Dy-doped wurtzite GaN with Dy on 25% of cation sites, stress-free, one quasi-random Ga36Dy12N48 cell
functional: r2SCAN+rVV10
remark: not checked against measurements
ε⊥^S (static, E ⊥ c): 11.03
static dielectric tensor component ε33 at fixed strain: 13.36

wurtzite Al0.75Sc0.25N with Zn on 8.33% of the cation sites and O on 8.33% of the anion sites, stress-free, one quasi-random Al32Sc12Zn4N44O4 cell
functional: LDA
ε⊥^S (static, E ⊥ c): 9.57
static dielectric tensor component ε33 at fixed strain: 13.24